Computed values

Crystal; Symmetry; Case; Functional; Remark; Result
Ti2CN; P3m1; -; rev-vdW-DF2; -; electronic DOS in a window of about ±0.4 eV centered on the Fermi energy 0.317 states/eV per atom
hexagonal WSi2; P6222; +0.8% uniaxial strain along [11-20]; r2SCAN meta-GGA; -; "E_strained − E_unstrained 1.068 meV atom⁻¹; longitudinal stress in uniaxial tension (+) or compression (−) 3.184 GPa"
CoCuTi2; Imm2; -; r2SCAN meta-GGA; -; "electronic DOS in a window of about ±0.2 eV centered on the Fermi energy 0.805 states/eV per atom; ⟨vF⟩ 2.080 10⁵ m/s; isotropic shear modulus μ (Hill approximation) 31.39 GPa; polycrystalline Young's modulus (Hill) 88.24 GPa; Poisson's ratio (Hill) 0.406; polycrystalline longitudinal elastic wave velocity vl 5.445 km/s"
ZnY2ScC; No. 123; -; OFR2; -; V/N 21.1 Å3/atom
V2RuNiSn2; No. 122; same cell size and shape as Ta2RuNiSn2; DFT (PBEsol); -; computed E_gap 0.22 eV
PtN2O2; No. 166; 1 GPa; HSE06+D3; -; wavenumber of the lowest-lying optical phonon at the Brillouin zone centre (negative if imaginary) 57.39 cm^-1
PtPd3Ge2Si2; Amm2; -; DFT (PBEsol); without LO-TO splitting; highest optical phonon frequency at Γ 328 cm^-1
ordered Zr0.5Ti0.5S3; No. 6; +5.4% shear, axes [010] and [001]; rVV10; -; computed E_gap 0.64 eV